DFT results

TiKRbCl6 in No. 216, neutral Rb(i), 36-site supercell; DFT-PBEsol; total magnetic moment per cell: 1 Bohr magnetons; maximum atom-resolved spin moment: 0.213 Bohr magnetons
NiRu3 in No. 47; PET-OMat-S (machine-learned potential); formation energy from the elements: 0.1 eV atom⁻¹